First-principles data

When the band of the Si-N stretch of NH2 bonded to Hf and Si (4 modes per cell) at the reacting site before the step N-HfCl(NH2)2* + NH3 → N-Hf(NH2)3* + HCl (earlier: HfCl4 binds at N-H and loses Cl as HCl, then NH3 replaces the grafted group's Cl with NH2, releasing HCl (twice)) on β-Si₃N₄(0001) with 6.0 NH₂/nm² and 6.0 NH/nm² (1.5 nm² cell) is calculated with DFT (PBEsol) (remark: not checked against measurements; less sure, as it couples to atoms that were held; rough, from few k-points), the in-plane IR intensity per cell (x + y) is 560 km/mol.
When the band of the Si-O stretch of OH bonded to Si (mixed with the motion of the slab's own bonds; the lower in wavenumber of 2 such; 2 modes per cell) at the reacting site after the step O-H* + SiMe3(OMe) → O-SiMe2(OMe)* + CH4 on hydroxylated (101) face of α-cristobalite SiO₂ with 4.9 OH nm⁻² present as single silanols (1.6 nm² cell) is calculated with DFT (PBEsol) (remark: not checked against measurements; the product may have lower forms), the infrared intensity per cell for polarization perpendicular to the surface is 230 km/mol.